DFT results

At the HISS level, Fe4Pd5 (I4/mmm, No. 139) (remark: doubtful: the cells may be in different spin or electronic states, so their differences needn't come from the stated change) shows a magnetization M of 1.6 μ_B/atom.
At the GGA-PBEsol level, MgPt5Pd2 (I4/mmm) shows a B0 of 229 GPa.
At the GGA-PBEsol level, ordered Ba0.5Sr0.5AgZn (P-3m1, No. 164) shows a lowest optical phonon frequency at Γ (imaginary shown as negative) of 62.85 1/cm.
According to HSE, a neutral S vacancy defect (VS) (site 2 of 3) in Ca6S5 (C2/m, No. 12) (S-rich environment, 33 atoms per supercell) (remark: doubtful: it includes the strain energy of another functional's geometry) has a defect formation enthalpy ΔHf of 5.0 eV.
At the PET-OMAD-S (machine-learned potential) level, the (100) surface of CaPt2GeSi (P4/nmm) (8.5 Å film) shows a surface energy σ of 0.9 J/m2.
At the r²SCAN level, a neutral Sn vacancy (site 1 of 3) in SrNb6Sn6 (P6/mmm) (26-atom cell) shows a density of states within about 0.4 eV of the Fermi energy of 0.697 states/eV per atom.
At the vdW-DF-cx level, a neutral Se vacancy defect (VSe) (site 1 of 2) in a sheet of NbSe2I2 (supercell of 30 atoms) (remark: doubtful) shows an electron affinity of 3.9 eV.
At the WC level, a ZrAg2(1 0 0) slab (I4/mmm, No. 139) (film thickness 8.8 Å) (remark: doubtful: it includes the strain energy of another functional's geometry) shows a surface energy σ of 1.8 J/m2.
At the r²SCAN level, a neutral N vacancy defect (VN) in InAl2NAs2 (I-4m2, No. 119) (supercell of 30 atoms) shows an avg. 1NN radial relaxation around the defect (+ outward, − inward) of 0.243 Å and a greatest distance moved by any host atom of 0.285 Å.
At the r²SCAN level, a neutral Ti vacancy defect (VTi) (15-fold site) in Ti5CuSb2 (C2/c, No. 15) (supercell of 32 atoms) shows a density of states within about 0.4 eV of the Fermi energy of 1.072 states/eV per atom.
At the PET-OMat-S (machine-learned potential) level, Pd3Ni7 (C2/m) shows an enthalpy of formation of 0.0 eV atom⁻¹.
At the HSE level, Zr substituting for Hf (site 4 of 4) in Hf7TiC8 (C2/m) (1 in 14) shows a density of states within about 0.4 eV of the Fermi energy of 0.101 states/eV per atom.
According to r2SCAN+D3(BJ), a sheet of V2MoTe6 (C2/m, No. 12) (number of layers: 2) has a workfunction of 4.8 eV.
According to GGA-PBEsol, Cd3SSe2 (Cc) has a computed E_gap of 0.6 eV.
At the PBEsol+U level, Si substituting for P in ε-VPO5 (Cc) (1 in 4) shows a net spin magnetic moment per cell of 1 μ_B and a max. atomic spin moment ms of 0.115 μ_B.
At the MACE-MPA-0+D3(BJ) (machine-learned potential) level, BaPb2Sc4O9 (R-3m, No. 166) shows a max. Γ phonon freq. (computed cell) of 711.1 1/cm.
According to GGA-PBEsol, the (100) surface of Zr2PtGa2 (P4/mbm) (6.5 Å film) has a density of states within about 0.2 eV of the Fermi energy of 0.922 states/eV per atom.
According to PET-OMat-S (machine-learned potential), CsLiCdTe2 (I-4m2, No. 119) has a mean atomic volume of 35 Å3/atom.
According to BEEF-vdW, a neutral Mn-on-La antisite (MnLa) in LaMnGe (P4/nmm, No. 129) (24-atom supercell, elemental reference states) (remark: doubtful: it includes the strain energy of another functional's geometry) has a defect formation enthalpy ΔHf of 1.4 eV.
According to PET-OMat-S (machine-learned potential), the (010) surface of CoCu4Al5 (C2/m) (4.0 Å film) has a surface energy σ of 1.4 J/m2.
At the HSE06+BSE level, the (001) surface of RbK2H2F (I4/mmm) (8.4 Å film) shows a binding energy of the first direct exciton of 1.860 eV and an energy of the first bright exciton of 2.297 eV.
According to r²SCAN, a Sn5BiSe6(0 1 0) slab (C2/m, No. 12) (film thickness 12.4 Å) has a workfunction of 3.7 eV.
At the HISS level, MgMnBi2S4Br2 (C2/m) (remark: not the ground state) shows a reciprocal of the direction-averaged inverse hole effective mass of 0.889 m_e and a max. atomic spin moment ms of 4.609 μ_B.
According to r²SCAN, substitutional Ga on the Si site (GaSi) (site 2 of 10) in GeSi10C (P3m1, No. 156) (sublattice concentration 1/40) has an a-axis length of 3.748 Å, a c-axis lattice parameter of 18.53 Å, an average of the 4 shortest interatomic distances from the doping site of 2.363 Å and an atomic volume change ΔΩ/Ω0 of 0.192 %.
According to GGA-PBEsol, substitutional Sb on the Sn site (SbSn) in Ni10Sn3 (P6_3/m, No. 176) (sublattice concentration 1/6) has a density of states within about 0.4 eV of the Fermi energy of 1.153 states/eV per atom.
According to HISS, a neutral Fe vacancy defect (VFe) in BaFeSi3 (I4mm, No. 107) (supercell of 25 atoms) has a density of states within about 0.4 eV of the Fermi energy of 0.273 states/eV per atom.
At the BEEF-vdW level, a Nb2W2Mo(0 1 0) slab (Fmm2, No. 42) (film thickness 9.0 Å) (remark: doubtful: it includes the strain energy of another functional's geometry) shows a surface energy σ of 2.8 J/m2.
At the HISS+SOC level, a (11-20) film of CdInSbSe (thickness ≈ 9 Å, indices referred to the ordered cell) shows a computed minimum direct band gap of 1.931 eV.
According to vdW-DF-cx, Al3Ga2N3As2 (C2) has a computed E_gap of 1.2 eV.
According to r²SCAN, substitutional P on the Ge site (PGe) (site 2 of 3) in Ge2Si (C222_1, No. 20) (sublattice concentration 1/32) has an a-axis length of 8.274 Å, a b lattice parameter of 8.307 Å, a c-axis lattice parameter of 6.947 Å, an average of the 4 shortest interatomic distances from the doping site of 2.406 Å and an atomic volume change ΔΩ/Ω0 of -0.249 %.
At the MGGAC level, a neutral Ti interstitial (Ti_i) in Ba2TiNbO6 (Fm-3m, No. 225) (supercell of 40 atoms) shows a density of states within about 0.4 eV of the Fermi energy of 0.233 states/eV per atom.
At the GGA-PBEsol level, a KNCO(11-20) slab (R3m, No. 160) (film thickness 8.3 Å) shows an electron affinity of 1.4 eV.